Computed values

CoPdO$_{2}$ delafossite / r2SCAN / D(E) averaged from about 0.4 eV below to about 0.4 eV above E$_{F}$ 0.180 states/eV per atom
6H-FeBaO$_{3}$ in #194, point defect Co$_\text{Fe}$ (site 2 of 2), on 1 of 6 sublattice sites / r2SCAN / D(E) averaged from about 0.4 eV below to about 0.4 eV above E$_{F}$ 0.167 states/eV per atom / DOS spin polarization near E$_{F}$ -75.98 % / net spin magnetization integrated over the cell 19 μ_B / largest local magnetic moment (spin contribution) 3.810 μ_B
tetragonal Rh$_{6}$MnCr in #123, point defect Mg$_\text{Mn}$, on 1 of 4 sublattice sites / r2SCAN / D(E) averaged from about 0.4 eV below to about 0.4 eV above E$_{F}$ 1.065 states/eV per atom / DOS spin polarization near E$_{F}$ 26.10 % / net spin magnetization integrated over the cell 15.31 μ_B / largest local magnetic moment (spin contribution) 3.821 μ_B
Ga2SnBi2 in I4/mmm / MS-PBEl / D(E) averaged from about 0.4 eV below to about 0.4 eV above E$_{F}$ 0.515 states/eV per atom
monoclinic In$_{6}$Ag$_{4}$Au$_{5}$ in #8 / HSEsol / D(E) averaged from about 0.4 eV below to about 0.4 eV above E$_{F}$ 0.310 states/eV per atom
tetragonal Pd$_{3}$Si in #82 / PBEsol / D(E) averaged from about 0.4 eV below to about 0.4 eV above E$_{F}$ 0.426 states/eV per atom / modulus of rigidity (Hill average) 38.49 GPa / Hill-averaged Young's modulus 108.5 GPa / elastic constant C$_{11}$ 228.0 GPa / elastic constant C$_{12}$ 201.5 GPa / elastic constant C$_{13}$ 169.1 GPa
Sc4Te3Se in C2/m / PBEsol / D(E) averaged from about 0.4 eV below to about 0.4 eV above E$_{F}$ 0.669 states/eV per atom / E$_{mix}$ (ref. ScTe and ScSe, both P63/mmc) 35.96 meV atom⁻¹
monoclinic AlNi$_{8}$Zr$_{3}$ in #8 / r2SCAN / D(E) averaged from about 0.4 eV below to about 0.4 eV above E$_{F}$ 0.721 states/eV per atom